DFT results

formula & symmetry & method & real part of the dielectric constant at a wavelength of 633 nm & ε″(633 nm) \\
\hline
Hf3ZrSi4 & Pm & r2SCAN & 0.60 & 20 \\
Nb$_{3}$V$_{2}$W$_{4}$ intermetallic & P-3m1 & r2SCAN & -2.7 & 26 \\
PrCo2Ge2 (praseodymium cobalt germanide) & #139 & r2SCAN & 3.9 & 14 \\
YZrSb2 & R-3m & r²SCAN+rVV10 & 6.8 & 12 \\
Sr$_{2}$AgAu$_{7}$ intermetallic & P-4m2 & r2SCAN & -4.9 & 9.7 \\
titanium niobium gold nitride Ti$_{2}$NbAuN & P4/mmm & r2SCAN & 2.2 & 28 \\
Mg$_{2}$Au$_{9}$Zn intermetallic & P4/mmm & r2SCAN & -9.9 & 6.2 \\
Ba$_{2}$In$_{4}$GaAl$_{3}$ intermetallic & P-4m2 & r2SCAN & 2.6 & 28 \\
Pd$_{15}$Sn$_{4}$Bi intermetallic & P4/mmm & r2SCAN & -9.7 & 34 \\
Ni$_{3}$Sb$_{2}$Se$_{2}$ & C2/m & r2SCAN & -1.0 & 19 \\
VFeRhIr intermetallic & I-4m2 & r2SCAN & 3.3 & 40 \\
Cu$_{2}$AuSn intermetallic & Ama2 & r2SCAN & -12 & 20 \\
Ta$_{4}$Ru$_{5}$Ga intermetallic & P4/mmm & r2SCAN & 13 & 22 \\
barium platinum gallium silicide BaPt$_{2}$GaSi & P4/nmm & r2SCAN & -4.4 & 12 \\
Y3Ru2Rh & P4/mmm & r2SCAN & -2.4 & 12 \\
MgRhIrSn & F-43m & r2SCAN & 0.95 & 16 \\
Ti5NbNi4 & P4/mmm & r2SCAN & -2.1 & 17 \\
Zr$_{8}$Rh$_{3}$Cu intermetallic & P4/mmm & r2SCAN & -0.61 & 28 \\
Ca2MgZn3Al4 & P-4m2 & r2SCAN & -3.3 & 25 \\
Zr$_{3}$Tc$_{2}$Al intermetallic & P4/mmm & r2SCAN & 17 & 27 \\
Er$_{2}$Mg$_{3}$Ru intermetallic & P4/mmm & r2SCAN & -12 & 22 \\
YCu$_{2}$In$_{3}$ intermetallic & P6/mmm & r2SCAN & -8.4 & 30 \\
TiNb$_{5}$Pt$_{2}$ intermetallic & P-4m2 & r2SCAN & -6.0 & 37 \\
TaNb$_{5}$Ru$_{6}$ intermetallic & Cmmm & r2SCAN & 7.7 & 26 \\
barium gold selenide Ba$_{4}$AuSe$_{3}$ & Pm-3m & r²SCAN+rVV10 & 5.4 & 0.27 \\
Y2NbMnSi2 & P-4m2 & r2SCAN & 8.2 & 16 \\
MnCoPdAl intermetallic & F-43m & r2SCAN & 7.3 & 22 \\
SrAu$_{8}$Bi$_{3}$ intermetallic & P3m1 & r2SCAN & -7.8 & 31 \\
Mg2Ag2Zn & C2/m & r2SCAN & -11 & 20 \\
LaB$_{2}$C & R-3m & r2SCAN & 5.1 & 12 \\
Ca$_{3}$Ag$_{2}$Sn intermetallic & P4/mmm & r2SCAN & -8.5 & 9.7 \\
Sr$_{2}$Ir$_{3}$InSn$_{4}$ intermetallic & P-4m2 & r2SCAN & -1.9 & 15 \\